| crystal | system | method | remark | E_act (from an intermediate) [eV] | TS energy relative to isolated reactants [eV] | backward activation energy Ea,b (adsorbed products as reference) [eV] | overall activation energy (maximum energy rise from any state to any later state, desorption included) [eV] |
|---|---|---|---|---|---|---|---|
| α-quartz SiO2(0001) with 9.7 F per nm² | etch step (*O)SiF3 + HF(g) + NH3(g) → *OH + NH3(g) + SiF4(g) (HF breaking the last Si-O back bond, with NH3 as the proton's relay; once the site has reacted with 1 HF), 1.44 nm² cell | HSE06-D3(BJ)//r2SCAN+rVV10 with a ωB97M-V cluster correction | r2SCAN+rVV10 missed its lab check on barriers; a barrierless path may exist | 0.78 | -0.21 | 0.93 | 1.07 |